r²SCAN run on (100) tetragonal Co₆Pd surface (space group I4/mmm), 6.3 Å film finished: work function = 4.42 eV
LDA run on TiNb, slab cut parallel to the (110) plane, about 10 Å thick, with Al for the outermost Nb finished: work function = 3.90 eV
GGA-PBEsol run on (101) tetragonal Rh₄Ni surface (space group I4/mmm), 7.9 Å film finished: work function = 4.65 eV
r²SCAN run on SrZnGa (space group P63/mmc), (11-20) surface, 4.5 Å film (remark: doubtful) finished: work function = 3.06 eV
LDA run on MoNi2Al (space group P4/mmm), (110) surface, 5.7 Å film finished: work function = 4.78 eV
HSE06 run on SrCaAg₂, slab cut parallel to the (110) plane, about 11 Å thick, with Ba for the outermost Ca finished: work function = 2.26 eV
r²SCAN run on La₃Y₂, slab cut parallel to the (101̄1) plane, about 9 Å thick ({733} on the underlying cubic axes), with Lu for the outermost Y finished: work function = 3.10 eV
AM05 run on NiCuS₄, nanosheet finished: work function = 5.03 eV
r²SCAN run on RuCoNi2 (space group R-3m), (11-20) surface, 3.8 Å film (remark: doubtful) finished: work function = 4.28 eV
HSE12 run on (112̄0) hexagonal Y₂AuCuSi₂ surface (space group P6̄m2), 6.3 Å film (remark: doubtful: this k-mesh is coarse for a metal) finished: work function = 4.33 eV
rev-vdW-DF2 run on (110) cubic TiIrPdCu surface (space group F4̄3m), 10.7 Å film finished: work function = 4.92 eV
HSE12s run on (100) tetragonal LaPdGe₂Si surface (space group I4mm), 4.4 Å film finished: work function = 4.29 eV
r2SCAN+SOC run on RuBiAs (space group P21/c), (010) surface, 12.9 Å film finished: work function = 4.50 eV
WC run on MnRhTe (space group F-43m), (110) surface, 4.3 Å film finished: work function = 4.09 eV
BEEF-vdW run on (101̄0) trigonal Ni₂Zn₂Ge surface (space group P3̄m1), 3.4 Å film finished: work function = 4.58 eV
HSE06 run on (100) tetragonal VRh₂Ga surface (space group I4/mmm), 3.9 Å film finished: work function = 4.60 eV